| formula | symmetry | theory | electronic DOS in a window of about ±0.2 eV centered on the Fermi energy [states/eV per atom] |
|---|---|---|---|
| ordered Si0.5Sn0.5 | R-3m | PBEsol | 0.235 |